First-principles data

tetragonal Cu(NO$_{3}$)$_{2}$ in I4$_{1}$/a, no. 88 by r2SCAN+U → energy of formation -0.44 eV per atom [expt.: Cu(NO3)2 (phase not stated): formation enthalpy -303 kJ/mol (298 K)]
tetragonal Sr$_{3}$ZnGaAsO$_{4}$ in P4/nmm, no. 129 by r2SCAN meta-GGA → energy of formation -2.25 eV per atom
monoclinic LiAgZnSiO$_{4}$ in Pc, no. 7 by HSE06 hybrid DFT → energy of formation -1.95 eV per atom
tetragonal CaGeN$_{2}$ in I-42d, no. 122 by r2SCAN meta-GGA → energy of formation -0.76 eV per atom
trigonal In$_{19}$As$_{14}$Te$_{7}$ in P31m, no. 157 by r2SCAN+rVV10 → energy of formation -0.34 eV per atom
tetragonal RbAg$_{2}$VO$_{4}$ in I-42m, no. 121 by r2SCAN+rVV10 → energy of formation -1.66 eV per atom
FeAs2O4 in P42/mbc by r2SCAN+U+rVV10 → energy of formation -1.41 eV per atom
orthorhombic TiCoSi in Pnma, no. 62 by DFT (PBEsol) → energy of formation -0.88 eV per atom
rhombohedral V$_{6}$MoSe$_{11}$S$_{3}$ in R3, no. 146 by r2SCAN+rVV10 → energy of formation -0.86 eV per atom
chalcopyrite BeSnAs$_{2}$ in I-42d, no. 122 by r2SCAN+rVV10 → energy of formation -0.26 eV per atom
monoclinic Cr$_{2}$SnF$_{7}$ in P2, no. 3 by r2SCAN meta-GGA → energy of formation -2.77 eV per atom
monoclinic NiMo$_{2}$O$_{7}$ in P2/c, no. 13 by r2SCAN+U+rVV10 → energy of formation -1.76 eV per atom